Computed values

Ti3CrRu4 (P4/mmm, #123), V_Ti^0 defect (14-fold site), 32 atoms per supercell by GGA-PBEsol → DOS near EF (about ±0.4 eV) 0.668 states/eV per atom, spin polarisation of the electronic states near the Fermi level 42.49 %, largest local magnetic moment (spin contribution) 1.650 μB
V2Pt9Au (P4/mmm, #123), Co_Pt defect (site 4 of 4), 1/18 substitution by r²SCAN+rVV10 (remark: doubtful: the run may have ended in a false, metastable or unconverged electronic or spin state) → DOS near EF (about ±0.4 eV) 0.833 states/eV per atom, spin polarisation of the electronic states near the Fermi level 25.91 %, cell spin magnetic moment 6.916 μB
HfNbZn2 (P4/mmm, #123) by HSE06 → DOS near EF (about ±0.4 eV) 0.419 states/eV per atom
Zr2Zn3In3 (Pmmm), Mo substituting for Zr, 1 in 8 by LDA → DOS near EF (about ±0.4 eV) 0.311 states/eV per atom
MoCo2Al (P4/mmm), neutral Al vacancy, 32-atom cell by GGA-PBEsol → DOS near EF (about ±0.4 eV) 0.685 states/eV per atom
IrCuO4 (I41md, #109), V_Ir^0 defect, 24 atoms per supercell by LDA → DOS near EF (about ±0.4 eV) 0.644 states/eV per atom
Hf4Cr2CN5 (P-3m1, #164), V_Hf^0 defect (next to 3 C and 3 N), 48 atoms per supercell by OFR2 → DOS near EF (about ±0.4 eV) 0.261 states/eV per atom, spin polarisation of the electronic states near the Fermi level -0.01 %, cell spin magnetic moment 21.11 μB, largest local magnetic moment (spin contribution) 2.690 μB
Ba2Bi (I4/mmm, #139) by r²SCAN+SOC → DOS near EF (about ±0.4 eV) 0.521 states/eV per atom
Nb2CoAl3 (P63/mmc) by r²SCAN → DOS near EF (about ±0.4 eV) 0.657 states/eV per atom
Au3Cu2 (I4/mmm, #139) by GGA-PBEsol (remark: doubtful) → DOS near EF (about ±0.4 eV) 0.265 states/eV per atom
α-tungsten diphosphide, Sb_W defect, 1/12 substitution by HSE03 → DOS near EF (about ±0.4 eV) 0.288 states/eV per atom
Ga2B5N6As (Cm, #8), V_B^0 defect (site 3 of 5), 42 atoms per supercell by GGA-PBEsol → DOS near EF (about ±0.4 eV) 0.113 states/eV per atom